AgZn₂AlSe₄ (I4̄2m) by strained cells' stresses (r²SCAN+rVV10) → longitudinal modulus M passed to AMSET 97 GPa
BiInSe3 (P21/m) by strained cells' stresses (r²SCAN+rVV10) → longitudinal modulus M passed to AMSET 64 GPa
half-Heusler TiPdSn by strained cells' stresses (r²SCAN) → longitudinal modulus M passed to AMSET 202 GPa
2H-barium nickel trioxide by strained cells' stresses (r²SCAN+U) → longitudinal modulus M passed to AMSET 138 GPa
ZnPdF₆ (R3̄) by strained cells' stresses (r²SCAN+rVV10) → longitudinal modulus M passed to AMSET 94 GPa
SrGa2S4 (Cccm) by strained cells' stresses (r²SCAN) → longitudinal modulus M passed to AMSET 72 GPa
Zn2TeS (I-42d), temperature: 600, bands: hse06, carriers: electrons, doping: 19 by strained cells' stresses (r²SCAN+rVV10) → longitudinal modulus M passed to AMSET 105 GPa
Cu2ZnSiSe3S (Cm) by strained cells' stresses (r²SCAN) → longitudinal modulus M passed to AMSET 120 GPa
Na₂ZnSe₂ (Ibam) by strained cells' stresses (r²SCAN+rVV10) → longitudinal modulus M passed to AMSET 49 GPa
ordered Ga₀.₅Al₀.₅Sb (P4̄m2) by strained cells' stresses (r²SCAN+rVV10) → longitudinal modulus M passed to AMSET 101 GPa
ZnGaPS (R3m), temperature: 600, bands: hse06, carriers: electrons, doping: 19 by strained cells' stresses (r²SCAN+rVV10) → longitudinal modulus M passed to AMSET 147 GPa
SiTeS (P2₁/c) by strained cells' stresses (r²SCAN+rVV10) → longitudinal modulus M passed to AMSET 24 GPa
LaAgOSe (P4/nmm) by strained cells' stresses (r²SCAN) → longitudinal modulus M passed to AMSET 123 GPa
Cu2HgSiTe3S (Cm) by strained cells' stresses (r²SCAN) → longitudinal modulus M passed to AMSET 87 GPa
SrBiSe₂F (P2₁/m), temperature: 900, bands: hse06, carriers: electrons, doping: 19 by strained cells' stresses (r²SCAN+rVV10) → longitudinal modulus M passed to AMSET 64 GPa
Zn₂PbSiAs₄ (I4̄) by strained cells' stresses (r²SCAN) → longitudinal modulus M passed to AMSET 113 GPa
ordered MgTe₀.₅Se₀.₅ (R3m) by strained cells' stresses (r²SCAN+rVV10) → longitudinal modulus M passed to AMSET 63 GPa
ZnIn2TeS3 (P2/m) by strained cells' stresses (r²SCAN+rVV10) → longitudinal modulus M passed to AMSET 61 GPa
Cu4GeO4 (P42/n) by strained cells' stresses (r²SCAN) → longitudinal modulus M passed to AMSET 116 GPa
zinc orthosilicate-III (Pnma) by strained cells' stresses (r²SCAN) → longitudinal modulus M passed to AMSET 138 GPa
CuAlTeSe (Cc) by strained cells' stresses (r²SCAN) → longitudinal modulus M passed to AMSET 102 GPa
Mg3ZnTe4 (P-43m) by strained cells' stresses (r²SCAN+rVV10) → longitudinal modulus M passed to AMSET 62 GPa
Ca₃(BO₃)P (P6₃/mmc) by strained cells' stresses (r²SCAN) → longitudinal modulus M passed to AMSET 137 GPa
chalcopyrite magnesium germanium diphosphide by strained cells' stresses (r²SCAN) → longitudinal modulus M passed to AMSET 119 GPa